Task: estimate the HSE06 result for Tl2Cu2HfSe4 (thallium copper hafnium selenide) (C222, orthorhombic).
Answer: theoretical minimum direct band gap 2.32 eV

Task: estimate the r2SCAN+rVV10 result for SrSe15O31 (Pm, monoclinic).
Answer: density 4.38 g/cm³, energy relative to competing phases 28 meV per atom and E_coh per atom 3.66 eV per atom

Q: What does r2SCAN give for MgFe2As2 (magnesium iron arsenide) (P2/c, monoclinic)?
A: The E(lowest collinear) − E(noncollinear) is 0.0 meV per magnetic atom, the non-collinear energy gain ΔE at fixed cell and atomic positions is 0.0 meV per magnetic atom, the noncoplanar energy gain ΔE vs. the lowest collinear or coplanar spin arrangement is 0.0 meV per magnetic atom, the energy lowering from the trial's own spin structure to the most stable one found, whether collinear or non-collinear is 0.0 meV per magnetic atom, the net magnetic moment per magnetic atom with unconstrained spin directions is 0.00 μ_B and the net magnetization after relaxing the spin orientations is 0.00 T.

Task: estimate the r2SCAN result for Cs2Se3 (Cmc21).
Answer: density 4.27 g/cm³, energy relative to competing phases -40 meV per atom and E_coh per atom 2.79 eV per atom

Task: estimate the PBE result for YB2Se (I4/mmm, tetragonal).
Answer: net magnetization 0.00 μB per atom

Task: estimate the r2SCAN+U result for Na2CoSiO4 (I-4).
Answer: ΔE_f -2.28 eV per atom

Task: estimate the r2SCAN result for Cs2PtAu2 (I4/mmm).
Answer: cell volume per atom 37.4 Å3/atom

Task: estimate the r2SCAN+U+rVV10 fit to orders, mean field result for Tl2CoMnCl6 (thallium cobalt manganese chloride) (P4/mmm, tetragonal).
Answer: MFA antiferromagnetic transition temperature T_N by energy-mapping analysis 259 K

Task: estimate the HSE06+D3 result for BiCuSeBr2 (Pnma).
Answer: theoretical minimum direct band gap 1.34 eV, theoretical E_g (with SOC) 0.99 eV, density 7.06 g/cm³ and energy relative to competing phases 9 meV per atom

Task: estimate the HSEsol result for CsCdAs (cesium cadmium arsenide) (P6_3/mmc, hexagonal).
Answer: cell volume per atom 33.9 Å3/atom

Task: estimate the PBE result for Co9O (P-3m1).
Answer: cell volume per atom 11.1 Å3/atom

Task: estimate the HSE06 result for MgO (Fm-3m).
Answer: ΔE_f -2.80 eV per atom
Experiment gives it a formation enthalpy of -601.7 kJ/mol (NaCl type, 298 K).